Fe2GaSbW2 (space group I-42d), (211) face, NSP calculation / r2SCAN+rVV10 (remark: may be polar) / surface energy 2.89 J/m²
P9Ti8 (space group P6_3/mmc), (10-13) face / DFT-r2SCAN (remark: perhaps lowered by a distortion) / surface energy 1.45 J/m²
CsCu5O3 (space group R-3m), (01-12) surface / r2SCAN+U+rVV10 (remark: perhaps lowered by a distortion) / surface energy 0.68 J/m²
As3Cu2ScZr (space group P6_3mc), (10-10) face / DFT-r2SCAN / surface energy 0.83 J/m²
AuBe7Si (space group P-3m1), (0001) face / DFT-r2SCAN / surface energy 0.31 J/m²
GaNaO2 (space group Pna2_1), (110) face / DFT-r2SCAN (remark: may be polar) / surface energy 1.28 J/m²
Ge2NaPd3 (space group Imma), (121) face / DFT-r2SCAN / surface energy 1.03 J/m²
Ga2ZrSn4O13 (space group P2/m), (001) surface / DFT-r2SCAN (remark: may be polar) / surface energy 1.27 J/m²
Ca5Mg4O24V6 (space group C2), (110) face / DFT-r2SCAN (remark: may be polar) / surface energy 1.47 J/m²
Mo3TcV4 (space group R-3m), (01-18) face / DFT-r2SCAN / surface energy 3.00 J/m²
AgTiV5W3 (space group Cmme), (001) face / DFT-r2SCAN / surface energy 0.92 J/m²
α-V2O5 (space group Pmmn), (001) surface / r2SCAN+rVV10 / surface energy 0.26 J/m²
RbKCuVTe4 (space group P2/c), (021) surface / r2SCAN+rVV10 / surface energy 0.25 J/m²
FeNi3P10Si2 (space group P-1), (11-1) face, NSP calculation / DFT-r2SCAN / surface energy 1.27 J/m²
Nb4Ge3 (space group I-43d), (100) surface / DFT-PBEsol / surface energy 1.92 J/m²
CNORb (space group Ima2), (010) face / DFT-r2SCAN / surface energy 0.22 J/m²
Hf2O6Ti (space group Pbca), (010) face / DFT-r2SCAN / surface energy 1.57 J/m²
RhPO4 (space group Imma), (120) surface / DFT-r2SCAN / surface energy 1.23 J/m²
Ta3Ge (space group P42/n), (100) surface / DFT-r2SCAN / surface energy 2.64 J/m²
Ga2Ni (space group I4/mmm), (111) face, NSP calculation / DFT-r2SCAN / surface energy 1.30 J/m²
SrMgPI (space group P3m1), (01-12) surface / DFT-r2SCAN / surface energy 0.36 J/m²
CsReTe3W2 (space group P2_1/m), (001) face / r2SCAN+rVV10 / surface energy 0.27 J/m²
Nd2Os3Si9Sr (space group Fmm2), (311) face / DFT-r2SCAN / surface energy 1.45 J/m²
Ag3V(SO4)3 (space group P-1), (110) surface / DFT-r2SCAN / surface energy 0.56 J/m²